DFT results

At the DFT-r2SCAN level, intermetallic YRh2Sn (space group I4/mmm, No. 139) shows a width of the hyperbolic region of 0.11 eV and an average interband ε₂ between 800 and 2500 nm of 18.
According to DFT-r2SCAN, intermetallic ScZr5 (space group P-62m, No. 189) has a width of the hyperbolic region of 0.00 eV and an average interband ε₂ between 800 and 2500 nm of 47.